r2SCAN+rVV10 predicts that triclinic LiHf5Te10 (lithium hafnium telluride) (P-1, #2) has a formation energy of -1.00 eV atom⁻¹.
r2SCAN+rVV10 predicts that tetragonal PdTeI (P4_2/mmc, #131) has a formation energy of -0.35 eV atom⁻¹.
r2SCAN+U predicts that infinite-layer SrCuO2 (P4/mmm) has a formation energy of -1.98 eV atom⁻¹.
r2SCAN gives orthorhombic intermetallic TiNb4In (Cmmm, #65) a formation energy of -0.10 eV atom⁻¹.
HSE06 predicts that trigonal NdPa2O6 (neodymium protactinium oxide) (P-3m1, #164) has a formation energy of -3.79 eV atom⁻¹.
r2SCAN+U predicts that triclinic CrTi2O5 (chromium titanium oxide) (P-1, #2) has a formation energy of -2.97 eV atom⁻¹.
r2SCAN+rVV10 gives tetragonal YTiGe (yttrium titanium germanide) (I4/mmm, #139) (ISPIN = 1) a formation energy of -0.75 eV atom⁻¹.
r2SCAN predicts that eta-carbide-type Zr4Pt2O has a formation energy of -1.54 eV atom⁻¹.